Computed values

With r²SCAN, we obtain for diffusion of the Si vacancy along the coincidence interface of tetragonal MoSi2(110) with TiN(001) (commensurate 6:12 interface supercell, rotated 1.7°, TiN strained 2.7%/-3.8%) (remark: this method missed its lab check; an idealized interface) a migration barrier in the easiest direction minus the bulk's, plus the segregation energy of -1.39 eV.